Within r²SCAN ΔSCF on r²SCAN+rVV10 geometries, a C atom (in C9H23HfN2O; bonded to 3 H and C; one of 4 alike) of the adsorbed product of the step O-Hf(NEtMe)3* + iPrOH → O-Hf(NEtMe)2(OiPr)* + HNEtMe (earlier: Hf(NEtMe)4 binds at O-H and loses NEtMe as HNEtMe) on α-cristobalite SiO₂(101) slab with single (Q3) silanols at a coverage of 4.9 nm⁻² (adsorbate coverage of 0.61 per nm²) (remark: not checked against measurements; the product may have lower forms) is found to have a core-level C 1s binding-energy shift (relative to C bonded to 3 H and C in gaseous iPrOH) of -0.66 eV, an initial-state part of the C 1s shift (relative to C bonded to 3 H and C in gaseous iPrOH) of 0.35 eV and a final-state (screening) part of the C 1s shift (relative to C bonded to 3 H and C in gaseous iPrOH) of -1.01 eV.